| Crystal | Symmetry | Case | Functional | Remark | Result |
|---|---|---|---|---|---|
| MgO | Fm-3m | Na on Mg's site next to Ti on Mg's site, in its lowest form at each charge | HSE06 | not checked against measurements | change in defect formation energy at -1.5% volumetric strain under hydrostatic deformation, charge state +1, Fermi level at the VBM 86 meV; change in defect formation energy at +1.5% volumetric strain under hydrostatic deformation, charge state +1, Fermi level at the VBM -84 meV; formation energy shift for q = +1 at EF = EV under -2% in-plane biaxial strain on (001), energetically preferred orientation 187 meV; formation energy shift for q = +1 at EF = EV under +2% in-plane biaxial strain on (001), energetically preferred orientation -137 meV; formation energy at -1% strain under [110] uniaxial stress relative to the unstrained crystal, charge state +1, energetically most favourable orientation, Fermi level at the valence band maximum 53 meV; formation energy at +1% strain under [110] uniaxial stress relative to the unstrained crystal, charge state +1, energetically most favourable orientation, Fermi level at the valence band maximum 0 meV |
| substitutional Pd on the Ti site in amorphous Ti42C17N41 | - | sample mean, one value per site | PBEsol on r2SCAN geometries | not checked against measurements; a learned potential made the glass; some hops differ from the host atom's; only 1 site gave a value; sites were chosen for an easy hop of the host's atom | solute–vacancy binding energy for an adjacent Ti vacancy (positive = attraction) 0.67 eV |
| wet-etch step in which HF in water breaks the In-As bond of the InAs cluster model In(OH)2(H2O)-AsH2 | - | 1 explicit waters added, 1 mol/L etchant, incoming group attaches to the metal first | LC-ωPBE-D3(BJ)/SMD//B3LYP-D4 | this method missed its lab check; includes the metal's uptake of water; the metal may hold too few waters | ΔGRC relative to isolated reactants (T = 25 °C) -11.6 kJ mol⁻¹; ΔG_TS1 referenced to the separate reactants (In–F bond making and H transfer, T = 25 °C) 15.1 kJ mol⁻¹; relative free energy ΔG of IM1 at 25 °C (bond still intact, new ligand other than water at the metal centre, separated reactants taken as zero) -27.4 kJ mol⁻¹; free energy of the second transition state (3 hydrogen transfers) with respect to the isolated reactants at 25 °C 54.4 kJ mol⁻¹; G(INT2) − G(separated reactants) at 25 °C (bond intact, new non-aqua ligand on the metal) 8.5 kJ mol⁻¹; ΔG(TS3, In–As cleavage) vs. separated reactants at 25 °C 19.7 kJ mol⁻¹ |
| α-SnO | P4/nmm | H interstitial next to a H interstitial (H_i–H_i), charge 0, C4v symmetry, local vibrational mode: the highest of 3, mainly a stretch of H-H | r2SCAN | - | ν_harm 4067 cm⁻¹; ω_harm (H → D at both defect H sites) 2877 cm⁻¹ |
| single In adatom on clean ZrN(100) | - | - | transition-state theory on RPBE with r2SCAN+rVV10's prefactor | the same calculation in r2SCAN+rVV10 missed its lab check on barriers; the program warned about an electronic state | hopping rate per path in the easiest direction at 25 °C 27000 s⁻¹; hopping rate per path in the easiest direction at 100 °C 1.1e+06 s⁻¹; hopping rate per path in the easiest direction at 250 °C 6.8e+07 s⁻¹; hopping rate per path in the easiest direction at 400 °C 6.9e+08 s⁻¹ |
| CoCl2 (bulk) | R-3m | etch reaction CoCl2(s) + N2H4(g) → CoCl2(N2H4)(g) | HSE06-D3(BJ)//r2SCAN+rVV10 | only r2SCAN+rVV10 has a lab check's verdict | ΔE_rxn per atom removed (overall reaction) 1.08 eV |
| SiF4 on the bare GaN(10-10) surface | - | molecularly adsorbed at 1.01 per nm² | r2SCAN+rVV10 | not checked against measurements; partly dissociated, with a bond stretched by over 18% | Ead (negative values indicate attraction to the surface) -2.42 eV |
| threefold-coordinated Ga with a dangling bond, bonded to two As and one O, near the interface of Al2O3 on the cation-terminated In0.5Ga0.5As(001) surface | - | 0.5 Å into the In0.5Ga0.5As from interface 2, the lower cation-terminated (001) face of In0.5Ga0.5As against Al2O3, total charge 0, reaction: Ga-F + H2O → Ga-OH + HF | r2SCAN+rVV10 | one path at one site in one model; an end point may not be fully relaxed; more than one step, with one saddle converged; the path dips below its start; not checked against measurements | activation barrier in the forward direction 0.47 eV |
| unpassivated GaAs(110) surface | - | reaction Ti(NMe2)4 → Ti(NMe2)3* + NMe2* (dissociative adsorption), surface supercell of 1.35 nm² | r2SCAN+rVV10 | this method missed its lab check on barriers; a higher saddle may lie on the way; the saddle covers only a later part of the step; the saddle covers only part of the step; the saddle may be that of another motion | reverse activation barrier Ea(rev) 0.47 eV |
| MoO3-covered Mo(321) | - | A = 1.11 nm² | rev-vdW-DF2 | not checked against measurements | mean energy of adsorption per adsorbed species at 0.9 nm⁻² (more negative = stronger binding, zero = unbound) -7.38 eV; mean energy of adsorption per adsorbed species at 3.6 nm⁻² (more negative = stronger binding, zero = unbound) -7.50 eV; mean energy of adsorption per adsorbed species at 7.2 nm⁻² (more negative = stronger binding, zero = unbound) -5.71 eV; mean energy of adsorption per adsorbed species at 8.1 nm⁻² (more negative = stronger binding, zero = unbound) -5.34 eV |
| the reaction Ru(chd)* → Ru* + chd* on Al/Ru-terminated RuAl(110) | - | chd: 1,3-cyclohexadiene | rev-vdW-DF2 | - | length of the breaking Ru-C bond in the transition state 2.86 angstrom; ν_imag of the transition state (magnitude, slab frozen) 49 cm⁻¹; net adsorbate charge at the transition state from Bader analysis -0.97 e; ΔE_ZPE‡ for the forward reaction -0.07 eV |
| IrSi | Pnma | Ni interstitial (Ni_i) | RPBE on r2SCAN geometries | not checked against measurements | solution energy of Ni relative to bulk Ni 0.76 eV |